First-principles data

We ran r2SCAN+rVV10 on Ba3TeSe2 (Immm) and found that its cell volume per atom is 38.4 Å³ per atom. When Pt7Sr2 (R-3m) is calculated with r²SCAN, the reflectivity (450 nm) is 58 %, the reflectivity (550 nm) is 62 %, the reflectivity (633 nm) is 64 % and the reflectivity (650 nm) is 65 %.